Computed values

Calculations on In$_4$BiSb$_3$ in P-43m with hybrid DFT (HSE06) (remark: doubtful: it includes the strain energy of another functional's geometry) yield an E$_{mix}$ (ref. InSb and InBi, both F-43m) of 3.857 meV/atom.